Simulation summary

## A-type lanthanum oxide, O-site vacancy neighboring an O-site vacancy, charge +1, spin 1/2, on the O site with 6 La at a mean 2.73 Å and the O site with 4 La at a mean 2.39 Å, about Cs symmetry, nucleus: La with 6 O at 2.32 to 2.76 Å, 6.82 Å from the atom with the most spin, mean of 2 alike
HSE06 results
net spin within the atom's Voronoi cell: 0.087 electrons
s-orbital spin population in the atom's PAW sphere: 0.002 electrons
net p-electron spin within the atom's projector augmented-wave sphere: 0.007 electrons
d-orbital spin population in the atom's PAW sphere: 0.015 electrons
f-orbital spin population in the atom's PAW sphere: 0.003 electrons

## gaseous Co(NMe2)2⁻, anion of: bis(dimethylamido)cobalt
ωB97M-V//ωB97X-D3(BJ) results
GS spin multiplicity: 3

## orthorhombic (Pca2_1) Hf<sub>0.5</sub>Zr<sub>0.5</sub>O<sub>2</sub>(001) ferroelectric capacitor with V(110) electrodes at zero bias, 8 cation planes thick, ordered alloy, bcc V strained to fit the film, abrupt single-domain model, polarization counted from cubic fluorite, at the interface that the polarization points toward
r²SCAN+rVV10 results
remark: not checked against measurements; the film reconstructed here
d<sub>int</sub> (last cation plane of the film to first plane of the electrode): 2.49 Å
buckling of the first electrode layer: 0.39 Å
Bader charge per unit area of the electrode half nearer the interface: 3.23 e/nm²
⟨q<sub>Bader</sub>⟩ of the film's outermost O atoms: -1.37 e
max. height of film O above the film's terminating cation layer: 1.22 Å

## pristine Cu<sub>2</sub>O(111), ordered monolayer of the thiol C10H5F17S (R-SH → RS* + H*, R = 1H,1H,2H,2H-perfluorodecyl, H* on a surface anion), surface density 3.23 molecules per nm², 1 in each cell
rev-vdW-DF2 results
remark: a non-stoichiometric surface may be more stable; includes a rearrangement of the surface
total number of gauche linkages in the tails: 0 per cell
mean number of adsorbate–substrate bonds: 2 per molecule
average S–Cu bond length (molecule–surface): 2.19 Å

## Al8Mo3 in C2/m, interstitial O, cell with β = 101°
r²SCAN + defect scattering theory results
remark: not checked against measurements; only the initial slope, as a whole at.% may add far less; may not be converged with the cell's size
Δρ<sub>0</sub>,avg/c in the dilute limit: 11800 μΩ cm per at.%
a-axis residual resistivity per atomic percent in the dilute limit: 8840 μΩ cm per at.%
residual resistivity increase per at.% of defects along [010], dilute limit: 17600 μΩ cm per at.%
dilute-limit defect resistivity per at.% for current along c: 9520 μΩ cm per at.%

## slab model of the tetragonal ZrO<sub>2</sub> (112) surface (P42/nmc, free-standing, 8 cation layers), Miller indices referred to a 3.6 × 3.6 × 5.2 Å cell, 3 HF adsorbed per 37 Å² surface cell on each side
PBEsol on r²SCAN+rVV10 geometries results
remark: not checked against measurements; it may have no barrier to the lower form; sensitive to the arrangement of H; only metastable
unsigned vacuum potential jump ΔV<sub>vac</sub> between opposite faces: 0.01 eV

## gaseous PFBr⁻, anion of: bromofluorophosphorus
ωB97M-V//ωB97X-D3(BJ) results
GS spin multiplicity: 1

## process AlCl2(NSi2H6)(g) + e⁻ → AlCl2(g) + NSi2H6⁺(g, rearranged) + 2e⁻
B2GP-PLYP-D3(BJ)//ωB97X-D3(BJ) results
remark: not checked against measurements
thermochemical threshold at 0 K: 10.56 eV

## alpha-quartz silica, C at the Si position neighboring the Na interstitial, charge state 0, C1 symmetry
r2SCAN results
length of the shortest C–O bond at the defect center: 1.325 Å
total magnetic moment (spin contribution): 1 Bohr magnetons

## Pca2_1 HfO<sub>2</sub> (011) slab in vacuum (8 cation layers), polarization along c, fluorine substituted for oxygen 2:1 on both surfaces, 3 O replaced per surface per 37 Å² cell
PBEsol on r²SCAN+rVV10 geometries results
remark: not checked against measurements
E(parent bulk) − E(monoclinic P21/c bulk): 60.0 meV per cation
E<sub>vac</sub>(P+ face) − E<sub>vac</sub>(P− face): -1.04 eV

## pristine Cu(111), reaction phenol → OPh* + H* (by O-H scission), 10 Pa gas pressure, 0.88 nm² cell
transition-state theory on r²SCAN+rVV10 results
remark: this method missed its lab check on sticking probabilities
Arrhenius activation energy of the reaction from the adsorbed state at 250 °C: 0.53 eV
log10 of the attempt frequency for reaction from the adsorbed state in s⁻¹ at 250 °C: 12.1
lg(k/s⁻¹) for the reaction starting from the adsorbed state, 250 °C: 6.9
log10 of the reverse rate constant in s⁻¹ at 250 °C: 4.9
log10 of the reaction probability at 250 °C: -1.1

## t-phase Hf<sub>0.5</sub>Zr<sub>0.5</sub>O<sub>2</sub> (space group P42/nmc) with 3.12 cation% Sc and 3.12 cation% Ta, unstressed, disorder represented by a single Hf<sub>15</sub>Zr<sub>15</sub>ScTaO<sub>64</sub> quasirandom cell
LDA results
remark: the same calculation in r2SCAN+rVV10 missed its lab check; functionals disagree widely
average clamped static dielectric constant: 53.9
smallest principal static relative permittivity, strain-clamped: 19.3
intermediate principal low-frequency dielectric constant at constant strain, ionic plus electronic: 68.9
largest eigenvalue of the static dielectric tensor at fixed strain: 73.4